Computed values

Crystal	Functional	Remark	Surface energy [J/m²]
kesterite copper magnesium tin selenide(102)	r2SCAN+rVV10	may be polar	0.63